| Crystal | Space group | Case | Functional | Zr off-site displacement Δr [angstrom] |
|---|---|---|---|---|
| MgO | Fm-3m | Zr on Mg's site, charge +2 | r²SCAN | 0.00 |
| zinc-blende GeSi | - | point defect Zr_Si, ordered model, neutral, Zr relaxed off the site | r²SCAN | 0.89 |
| 3C-SiC | F-43m | Zr on C's site, neutral, Zr relaxed off the site, like an interstitial beside a vacancy | r²SCAN | 1.01 |
| m-HfO₂ | - | point defect Zr_Hf, neutral | r²SCAN | 0.01 |